| Crystal | Space group | System | Method | Remark | ħω_max [meV] |
|---|---|---|---|---|---|
| MgZrBi | P4/nmm | - | r²SCAN | - | 31 |
| AuGaHf | P-6m2 | - | r²SCAN | - | 29 |
| B2 TiOs | Pm-3m | - | r²SCAN | - | 51 |
| BaIr2In9 | P6/mmm | - | PBEsol + SOC | - | 32 |
| orthorhombic GeS | Pnma | CB electrons | PBEsol on HSE06 bands + SOC | - | 41 |
| Ca2Ni12P7 | P-6 | - | r²SCAN | - | 53 |
| B2 CuZn | - | - | r²SCAN | - | 29 |
| CaSnZn | P63mc | - | r²SCAN | - | 28 |
| PtCu3 | Pm-3m | - | r²SCAN | - | 31 |
| AlCaCu4 | Cmmm | - | r²SCAN | - | 42 |
| InIrLi2 | F-43m | - | r²SCAN | - | 51 |
| kotulskite (PdTe) | - | - | PBEsol + SOC | - | 24 |
| TiTa3C4 | Pm-3m | - | PBEsol + SOC | - | 90 |
| Nb15Ru | Pm-3m | - | r²SCAN | - | 28 |
| AlRh4TiZn2 | P4/mmm | - | r²SCAN | - | 41 |
| B4 MgSe | - | holes | PBEsol on HSE06 bands + SOC | The power factor isn't converged with the carriers' mesh of wavevectors | 43 |